Mn2AlP2 [Cmmm] by PBE -> N(E) within ~0.2 eV of E_F 0.705 states/eV per atom, max. atomic spin moment m_s 2.062 μB
orthorhombic Ni3Zn3Ge2 [Pmm2], +2.25% shear strain between [001] and [010] by PBEsol -> N(E) within ~0.2 eV of E_F 0.388 states/eV per atom, E_strain 0.988 meV atom⁻¹, shear stress τ 1.092 GPa
tetragonal Bi2RuAlO6 [P4/mmm], on the lattice of Bi2RuFeO6 by optB88-vdW -> theoretical band gap E_g 0.00 eV
orthorhombic ordered Ta0.125Nb0.875N [Pmm2] by PW91 -> N(E) within ~0.4 eV of E_F 0.203 states/eV per atom